Computed values

Pb2CdSnTe4 [P-1] by DFT-PBEsol => energy relative to the Cmmm order -6.961 meV/atom